Within DFT-PBEsol, NaAgO in F-43m (-1% biaxial strain in the (001) plane) is found to have an energy relative to the unstrained cell of 1.556 meV/atom and a mean in-plane stress, positive in tension of -1.558 GPa.
Within GFN1-xTB (tight binding), rhombohedral GaIn$_{3}$P$_{4}$ in R3m (-2.4% equibiaxial strain in (0001)) is found to have an energy relative to the unstrained cell of 11.86 meV/atom and a mean in-plane stress, positive in tension of -3.190 GPa.
Sn9Si7 in Cm (+1.2% biaxial strain in the (001) plane) was studied in DFT-r2SCAN, where its energy relative to the unstrained cell equals 2.551 meV/atom and its mean in-plane stress, positive in tension equals 1.191 GPa.
tetragonal NiKPS$_{4}$ in P4$_{2}$/mnm (+2% equibiaxial strain in (001)) was studied in PET-OMat-S (machine-learned potential), where its energy relative to the unstrained cell equals 4.033 meV/atom and its mean in-plane stress, positive in tension equals 1.133 GPa.
Within SevenNet-l3i5+D3(BJ) (machine-learned potential), rhombohedral Cd$_{5}$LiO$_{3}$F$_{5}$ in R3m (+1% equibiaxial strain in (0001)) is found to have an energy relative to the unstrained cell of 1.012 meV/atom and a mean in-plane stress, positive in tension of 1.058 GPa.
Within GFN1-xTB (tight binding), In2GaP3 in P3m1 (+1% biaxial strain in the (0001) plane) is found to have an energy relative to the unstrained cell of 1.940 meV/atom and a mean in-plane stress, positive in tension of 1.232 GPa.
Within PET-OMAD-S+D3(BJ) (machine-learned potential), cubic cadmium telluride ([111] axis strained by +1%, remaining dimensions unchanged) is found to have an energy relative to the unstrained cell of 0.700 meV/atom and a uniaxial stress, positive in tension of 0.668 GPa.
Within DFT (LDA), O1-nickel dioxide (+1% equibiaxial strain in (0001)) is found to have an energy relative to the unstrained cell of 2.636 meV/atom and a mean in-plane stress, positive in tension of 4.691 GPa.